Simulation summary

gas-phase oxidative addition of CH4 to Ru(C6H6) to form RuH(C6H6)(CH3)
functional: ωB97X-D3(BJ) (ωB97X-V for some structures)
remark: spin-contaminated
transition-state entropy at 298 K and 1 bar (relative to the separated reactants, singlet path, step 2 of 2): -127.1 J/(mol K)
zero-point contribution to the transition-state enthalpy (relative to the separated reactants, singlet path, step 2 of 2): -1.9 kJ/mol

oxo-transfer reaction IrH(PF3)3 + N2O → IrH(O)(PF3)3 + N2 in the gas phase
functional: ωB97X-D3(BJ)
transition-state entropy at 298 K and 1 bar (relative to the separated reactants, triplet path, step 1 of 2): -138.5 J/(mol K)
zero-point contribution to the transition-state enthalpy (relative to the separated reactants, triplet path, step 1 of 2): -3.3 kJ/mol

exchange reaction WOF4(g) + Al(C2H5)3(g) → WO(C2H5)F3(g) + Al(C2H5)2F(g)
functional: ωB97X-D3(BJ)
transition-state entropy at 298 K and 1 bar (relative to the separated reactants, singlet path, step 2 of 2): -192.6 J/(mol K)
zero-point contribution to the transition-state enthalpy (relative to the separated reactants, singlet path, step 2 of 2): 8.2 kJ/mol

gas-phase ligand exchange MoCp2Cl2 + AlCl3 → MoCpCl3 + AlCpCl2
functional: ωB97X-D3(BJ)
remark: spin-contaminated
transition-state entropy at 298 K and 1 bar (relative to the separated reactants, singlet path, step 2 of 2): -189.9 J/(mol K)
zero-point contribution to the transition-state enthalpy (relative to the separated reactants, singlet path, step 2 of 2): -2.2 kJ/mol